Within r2SCAN+rVV10 shifted to the HSE06 gap, K3SnTe3 (No. 14) is found to have a direct absorption coefficient at 589 nm of 4.7 per μm.
Ba2Cu3O6 (No. 10) was studied in r2SCAN shifted to the HSE06 gap, where its direct absorption coefficient at 589 nm equals 46 per μm.